First-principles data

compound & method & remark & std. dev. of the (0/-2) CTL over sites bordering voids [eV] & std. dev. of the (0/-1) CTL over sites bordering voids [eV] & std. dev. of the (-1/-2) CTL over sites bordering voids [eV] \\
\hline
interstitially incorporated O$_{2}$ molecule in amorphous-phase InGaZnO$_{4}$ & r²SCAN & a learned potential made the glass; not checked against measurements, and a related check on crystals missed & 0.14 & 0.32 & 0.21 \\
molecular O$_{2}$ at an interstitial site in a-In-Zn-O (In:Zn atomic ratio 5:1) & HISS & a learned potential made the glass; not checked against measurements, and a related check on crystals missed & 0.21 & 0.28 & 0.33 \\